Q: What does r2SCAN give for Zn2CdTe3 (Cmc21)?
A: The directional harmonic mean hole mass ⟨1/m_h*⟩⁻¹ is 0.268 m₀.

Q: What does r2SCAN give for In3BP4 (P-4m2)?
A: The directional harmonic mean hole mass ⟨1/m_h*⟩⁻¹ is 0.183 m₀.